Within PET-MAD-S 1.6 (machine-learned potential), Hf2CS in R-3m (remark: without LO-TO splitting) is found to have a top optical phonon of 596 cm⁻¹.
Within BEEF-vdW, VSe2 in P63/mmc (fixed VS2 cell) (remark: without LO-TO splitting) is found to have a top optical phonon of 362 cm⁻¹.
Within PET-OMAD-S (machine-learned potential), Ga2AlMo3Sb3 in Fmm2 (-2.4% isotropic strain within the (100) plane) (remark: without LO-TO splitting) is found to have a top optical phonon of 350 cm⁻¹.
Within DFT-HSE06, LaPdSi in P-6m2 (-1.2% uniaxial strain along [1-100]) (remark: without LO-TO splitting) is found to have a top optical phonon of 306 cm⁻¹.